DFT results

| formula | symmetry | system | functional | remark | result |
|---|---|---|---|---|---|
| Al7BN8 | Cm | La_B defect, an ordered alloy | r2SCAN | this charge state isn't settled | d_NN(La–N) at q = -2 2.29 Å; off-center displacement of La (charge state -2) 0.07 Å |
| alpha-silicon nitride | - | La_Si defect, on the 6c site with 4 N neighbours at a mean 1.74 Å | DD-RSH-CAM | this charge state isn't settled | d_NN(La–N) at q = -1 2.32 Å; off-center displacement of La (charge state -1) 2.18 Å; d_NN(La–N) at q = -2 2.41 Å; off-center displacement of La (charge state -2) 2.24 Å; d_NN(La–N) at q = -3 2.50 Å; off-center displacement of La (charge state -3) 2.29 Å |
| boron nitride (BN) | F-43m | La_B defect | r2SCAN | - | d_NN(La–N) at q = +2 1.87 Å; off-center displacement of La (charge state +2) 0.32 Å; d_NN(La–N) at q = +1 1.95 Å; off-center displacement of La (charge state +1) 0.19 Å; d_NN(La–N) at q = 0 2.02 Å; off-center displacement of La (charge state 0) 0.02 Å |